Calculated properties

## Cd1 S3 Se3 Zn5 (Cm)
PW91 results
hole effective mass mh* harmonically averaged over directions: 0.379 m₀

## titanium orthosilicate (TiSiO4) (Cmmm)
WC results
hole effective mass mh* harmonically averaged over directions: 1.737 m₀

## Sn2ZnO3 (Cmm2), at 3 GPa
PBE+D3(BJ) results
remark: doubtful: the gap is so narrow that the bands may be inverted
hole effective mass mh* harmonically averaged over directions: 0.264 m₀

## Al1 N3 Sc1 Y1 (Imm2)
r²SCAN results
hole effective mass mh* harmonically averaged over directions: 0.400 m₀

## In2GaP3 (I-4m2), -1% biaxial strain in the (110) plane
PBEsol results
hole effective mass mh* harmonically averaged over directions: 0.147 m₀
E(ε) − E(0): 1.596 meV/atom
average in-plane stress (tensile positive): -1.062 GPa

## TiO2 (P3221), +2.4% biaxial strain in the (11-20) plane
r²SCAN results
remark: doubtful
hole effective mass mh* harmonically averaged over directions: 1.722 m₀
lab value: unstrained TiO2 (anatase, I41/amd): hole mass 0.8 m_e

## Hf1 O1 S3 Sn1 (Cm), +3.6% uniaxial deformation along [010]
PBEsol results
remark: doubtful: the gap is so narrow that the bands may be inverted
hole effective mass mh* harmonically averaged over directions: 1.004 m₀

## Al1 B3 N3 P1 (Pmm2)
PBEsol+D3 results
remark: doubtful
hole effective mass mh* harmonically averaged over directions: 0.456 m₀